amorphous Ga-Zn oxide (Ga:Zn = 1:1), O atom (bonded to 2 Ga and 1 Zn; 2.53 Å from the defect) at an O vacancy holding two H (charge 0; as two H on metals; the missing O was bonded to 2 Ga and 1 Zn; nearest metals Ga at 1.8 Å, Ga at 1.9 Å, Zn at 2.4 Å, Zn at 2.6 Å and Ga at 3.4 Å)
functional: HSE06 on r2SCAN geometries
remark: such values missed their lab check; a learned potential made the glass; includes a lasting rearrangement of the glass
quadrupole coupling C_Q of ¹⁷O: 4.61 MHz

amorphous In-Ga mixed oxide with a molar In-to-Ga ratio of 1:5, O atom (bonded to 3 Ga at 1.85 to 1.91 Å), defect-free, melt-quenched sample 4
functional: r²SCAN
remark: such values missed their lab check; a learned potential made the glass
quadrupole coupling C_Q of ¹⁷O: 5.31 MHz
field-gradient asymmetry η: 0.33

amorphous In-Ga mixed oxide with a molar In-to-Ga ratio of 1:2, O atom (bonded to 1 In and 2 Ga; 3.24 Å from the defect) at an O vacancy (charge 0; the missing O was bonded to 1 In and 2 Ga; nearest metals Ga at 1.5 Å, In at 1.9 Å, Ga at 2.4 Å, In at 3.2 Å and Ga at 3.6 Å)
functional: r²SCAN
remark: such values missed their lab check; a learned potential made the glass
quadrupole coupling C_Q of ¹⁷O: 5.01 MHz
field-gradient asymmetry η: 0.57

amorphous In-Ga oxide (In:Ga = 2:1), O atom (bonded to 2 In and 1 Ga at 1.84 to 2.17 Å), defect-free, quenched sample 7
functional: r²SCAN
remark: such values missed their lab check; a learned potential made the glass
quadrupole coupling C_Q of ¹⁷O: 4.98 MHz
field-gradient asymmetry η: 0.42

amorphous Ga-Zn mixed oxide with a molar Ga-to-Zn ratio of 5:1, O atom (bonded to 3 Ga and 1 Zn; 3.19 Å from the defect) at interstitial H (charge -1; as a hydroxyl; nearest metals Zn at 2.5 Å, Ga at 2.5 Å, Zn at 2.6 Å, Ga at 2.8 Å and Ga at 3.0 Å)
functional: LAK on r2SCAN geometries
remark: such values missed their lab check; a learned potential made the glass; metals trap two of the electrons
quadrupole coupling C_Q of ¹⁷O: -2.56 MHz

a-Ga2O3, O atom (bonded to 3 Ga; 2.96 Å from the defect) at an O vacancy (charge 0; the missing O was bonded to 3 Ga; nearest metals Ga at 1.6 Å, Ga at 1.8 Å, Ga at 2.1 Å, Ga at 3.1 Å and Ga at 3.3 Å)
functional: r²SCAN
remark: such values missed their lab check; a learned potential made the glass
quadrupole coupling C_Q of ¹⁷O: 5.95 MHz
field-gradient asymmetry η: 0.38

a-In–Ga–Zn–O with cation ratio In:Ga:Zn = 3:1:1, O atom (bonded to 4 In; 3.83 Å from the defect) at an O vacancy holding one H (charge +1; as H on metal; the missing O was bonded to 3 In and 1 Zn; nearest metals In at 2.1 Å, In at 2.2 Å, Zn at 2.2 Å, In at 2.4 Å and Ga at 2.9 Å)
functional: r²SCAN
remark: such values missed their lab check; a learned potential made the glass
quadrupole coupling C_Q of ¹⁷O: 1.34 MHz
field-gradient asymmetry η: 0.78

a-In–Ga–Zn–O with cation ratio In:Ga:Zn = 3:2:1, O atom (bonded to 3 In and 1 Zn; 3.59 Å from the defect) at an O vacancy holding one H (charge -1; as H on metal; the missing O was bonded to 1 In, 2 Ga and 1 Zn; nearest metals Ga at 1.8 Å, In at 1.9 Å, Ga at 2.3 Å, Zn at 2.3 Å and Ga at 3.5 Å)
functional: LAK on r2SCAN geometries
remark: such values missed their lab check; a learned potential made the glass; metals trap two of the electrons, and in HSE06 such forms are almost never as stable as charge +1
quadrupole coupling C_Q of ¹⁷O: 2.23 MHz

a-InGaZnO4, O atom (bonded to 1 In, 2 Ga and 1 Zn; 3.25 Å from the defect) at interstitial H (charge -1; as H on metal; nearest metals In at 1.8 Å, In at 2.2 Å, Zn at 2.4 Å, Ga at 3.1 Å and Ga at 3.3 Å)
functional: HSE06 on r2SCAN geometries
remark: such values missed their lab check; a learned potential made the glass; usually not the lowest form at this charge; includes a lasting rearrangement of the glass
quadrupole coupling C_Q of ¹⁷O: -2.19 MHz

amorphous In-Ga-Zn oxide (In:Ga:Zn = 2:1:1), O atom (bonded to 3 In; 3.58 Å from the defect) at an O vacancy holding one H (charge -1; as H on metal; the missing O was bonded to 3 In and 1 Zn; nearest metals Zn at 1.7 Å, In at 1.9 Å, In at 2.0 Å, In at 2.4 Å and Ga at 3.7 Å)
functional: HSE06 on r2SCAN geometries
remark: such values missed their lab check; a learned potential made the glass; it may ionize in a larger cell; metals trap two of the electrons, and in HSE06 such forms are almost never as stable as charge +1
quadrupole coupling C_Q of ¹⁷O: 3.86 MHz

a-In–Ga–Zn–O with cation ratio In:Ga:Zn = 2:3:1, O atom (bonded to 1 In, 1 Ga and 1 Zn at 1.84 to 2.07 Å), defect-free, melt-quenched sample 7
functional: r²SCAN
remark: such values missed their lab check; a learned potential made the glass
quadrupole coupling C_Q of ¹⁷O: 5.49 MHz
field-gradient asymmetry η: 0.83

amorphous In-Ga-Zn oxide (In:Ga:Zn = 1:3:2), O atom (bonded to 3 Ga; 2.95 Å from the defect) at an O vacancy holding one H (charge +1; as H on metal; the missing O was bonded to 3 Ga; nearest metals Ga at 1.8 Å, Ga at 1.8 Å, Ga at 3.3 Å, Ga at 3.4 Å and Ga at 3.4 Å)
functional: HSE06 on r2SCAN geometries
remark: such values missed their lab check; a learned potential made the glass
quadrupole coupling C_Q of ¹⁷O: 5.61 MHz

amorphous In-Zn mixed oxide with a molar In-to-Zn ratio of 1:2, O atom (bonded to 3 In and 1 Zn; 3.31 Å from the defect) at interstitial H (charge -1; as H on metal; nearest metals In at 1.9 Å, In at 2.0 Å, Zn at 2.8 Å, In at 2.9 Å and Zn at 3.1 Å)
functional: LAK on r2SCAN geometries
remark: such values missed their lab check; a learned potential made the glass; usually not the lowest form at this charge
quadrupole coupling C_Q of ¹⁷O: 2.00 MHz

amorphous In-Ga mixed oxide with a molar In-to-Ga ratio of 3:1, O atom (bonded to 3 In and 1 Ga; 3.71 Å from the defect) (the higher in coupling of 2 such) at interstitial H (charge -1; as a hydroxyl; nearest metals Ga at 2.3 Å, In at 2.6 Å, In at 2.8 Å, Ga at 3.0 Å and In at 3.3 Å)
functional: HSE06 on r2SCAN geometries
remark: such values missed their lab check; a learned potential made the glass; the structure isn't a minimum in HSE06; it may ionize in a larger cell; metals trap two of the electrons, and in HSE06 such forms are almost never as stable as charge +1; includes a lasting rearrangement of the glass
quadrupole coupling C_Q of ¹⁷O: 3.50 MHz

amorphous In-Zn oxide (In:Zn = 1:3), O atom (bonded to 4 Zn; 3.29 Å from the defect) at an O vacancy (charge 0; the missing O was bonded to 1 In and 3 Zn; nearest metals Zn at 1.5 Å, Zn at 1.5 Å, In at 2.1 Å, Zn at 2.5 Å and Zn at 3.0 Å)
functional: r²SCAN
remark: such values missed their lab check; a learned potential made the glass; it may ionize in a larger cell
quadrupole coupling C_Q of ¹⁷O: -2.26 MHz
field-gradient asymmetry η: 0.17

amorphous In-Ga mixed oxide with a molar In-to-Ga ratio of 1:1, O atom (of a hydroxyl; neighbours Ga at 1.87 Å (which has 4 O), Ga at 1.88 Å (4 O); H at 1.014 Å; 1.01 Å from the defect) at interstitial H (charge +1; as a hydroxyl; nearest metals Ga at 2.3 Å, Ga at 2.4 Å, Ga at 2.7 Å, Ga at 2.8 Å and In at 2.9 Å)
functional: r²SCAN
remark: such values missed their lab check; a learned potential made the glass
quadrupole coupling C_Q of ¹⁷O: 6.80 MHz
field-gradient asymmetry η: 0.18